DFT results

| Compound | Symmetry | Case | Functional | Remark | Ionization potential (IP) [eV] |
|---|---|---|---|---|---|
| β-germanium nitride | P63/m, #176 | (0001)-oriented surface, thickness t = 4.6 Å | DFT (PBEsol) | - | 6.14 |
| Rb4IrAuC4 | P-3m1, #164 | (11-20)-oriented surface, thickness t = 8.3 Å | HSE06@PBE | doubtful: the k-mesh, or the interpolation on it, may be too coarse | 2.68 |
| BiNbS2Se2 | Pm, #6 | 2D slab, 2-layer stack | r2SCAN+rVV10 | doubtful | 5.68 |
| Ge4Si3C | P3m1, #156 | (11-20)-oriented surface, thickness t = 3.8 Å | DFT (PBE) | - | 4.86 |